DFT results

Calculations on Ag4Ba3As4 [Immm, orthorhombic] with r²SCAN yield a net magnetic moment of 0.00 μB/atom.
With GGA-PBEsol, we obtain for La3Si [Pnma, orthorhombic] a net magnetic moment of 0.00 μB/atom.
Calculations on ZnCu2Zr [Fm-3m, cubic] with r2SCAN+rVV10 yield a net magnetic moment of 0.00 μB/atom.
Calculations on InSb2S4I [C2/m, monoclinic] with HSE06+D3 yield a net magnetic moment of 0.00 μB/atom.
With r²SCAN, we obtain for Re2NaO6 [P4/mmm, tetragonal] a net magnetic moment of 0.00 μB/atom.
With r2SCANh, we obtain for HfLa2Se5 [Pnma, orthorhombic] a net magnetic moment of 0.00 μB/atom.
Calculations on V5TaC3 [C2/m, monoclinic] with r²SCAN yield a net magnetic moment of 0.00 μB/atom.
With r²SCAN, we obtain for In3Sr7O2 [Cmmm, orthorhombic] (remark: the magnetic order is undecided) a net magnetic moment of 0.02 μB/atom.
Calculations on Zn3CuSr3 [C2/m, monoclinic] with r²SCAN yield a net magnetic moment of 0.00 μB/atom.
With r2SCAN+rVV10, we obtain for AlZn2O2N [Cmc2_1, orthorhombic] a net magnetic moment of 0.00 μB/atom.
With r2SCAN+rVV10, we obtain for AgTc2Ti3 [P4/mmm, tetragonal] a net magnetic moment of 0.00 μB/atom.
Calculations on CaLi6Cl8 [Fm-3m, cubic] with r2SCAN+rVV10 yield a net magnetic moment of 0.00 μB/atom.
Calculations on Ru3Ni3Ce2B4 [P2/m, monoclinic] with r²SCAN yield a net magnetic moment of 0.09 μB/atom.
With r2SCAN+rVV10, we obtain for In3BiS4 [Cc, monoclinic] a net magnetic moment of 0.00 μB/atom.
Calculations on RhNiGd2 [Pmc2_1, orthorhombic] with r²SCAN (remark: the magnetic order is undecided) yield a net magnetic moment of 3.62 μB/atom.
With r2SCAN+rVV10, we obtain for OsSn7Ag32Se32 [Cm, monoclinic] a net magnetic moment of 0.00 μB/atom.
With r²SCAN, we obtain for CuIrLa [Imma, orthorhombic] a net magnetic moment of 0.00 μB/atom.
With GGA-PBEsol, we obtain for SbTeSe4 [P2/m] a net magnetic moment of 0.00 μB/atom.
With r²SCAN, we obtain for BaSiP2 [C2/c] a net magnetic moment of 0.00 μB/atom.
Calculations on NdCaTe2 [P4/nmm, tetragonal] with r2SCAN+rVV10 (remark: 4f moments left out) yield a net magnetic moment of 0.00 μB/atom.
With r²SCAN, we obtain for BiPd6Zr [Fm-3m, cubic] a net magnetic moment of 0.00 μB/atom.
With r²SCAN, we obtain for Mn3Sr2O8 [R-3m, rhombohedral] (remark: the magnetic order is undecided) a net magnetic moment of 0.00 μB/atom.
Calculations on Sn4La5 [Pnma, orthorhombic] with r²SCAN (remark: the magnetic order is undecided) yield a net magnetic moment of 0.09 μB/atom.
Calculations on cubic Ca2Ge with r²SCAN yield a net magnetic moment of 0.00 μB/atom.
With r²SCAN, we obtain for V16Si7CO56 [R-3, rhombohedral] a net magnetic moment of 0.00 μB/atom.
Calculations on KBa3Mg8P8O32 [P-1, triclinic] with r2SCAN0 (remark: the magnetic order is undecided) yield a net magnetic moment of 0.02 μB/atom.
With r2SCANh, we obtain for CuAg3La20S32 [I-4, tetragonal] a net magnetic moment of 0.00 μB/atom.
With r2SCAN+rVV10, we obtain for UO2(C3H12N2)(SO4)2·H2O [P2/c] a net magnetic moment of 0.00 μB/atom.
With r²SCAN, we obtain for W16HfSc15N48 [P1, triclinic] a net magnetic moment of 0.00 μB/atom.
Calculations on scheelite-type HfGeO4 with r²SCAN yield a net magnetic moment of 0.00 μB/atom.
Calculations on AuHg [Pm-3m] with r²SCAN yield a net magnetic moment of 0.00 μB/atom.
With HSE06+D3, we obtain for PbSnTeSe [R3m] a net magnetic moment of 0.00 μB/atom.